First-principles data

According to r2SCAN, Cs2Zn3O4 [#72] (calculated at 300 K) has a frequency ω at which the normalized cumulative κL of 100 nm grains reaches 50% of 64 cm^-1 and a frequency ω at which the normalized cumulative κL of 100 nm grains reaches 90% of 208 cm^-1.
At the r2SCAN level, Ca3Sn2O7 [Cmc21] (remark: signs depend on the cell's orientation) shows a r33 (electronic contribution) of -0.11 pm/V, a r42 (electronic contribution) of 0.14 pm/V, a r13 (electronic contribution) of 0.04 pm/V, a r23 (electronic contribution) of 0.14 pm/V and a r51 (electronic contribution) of 0.04 pm/V.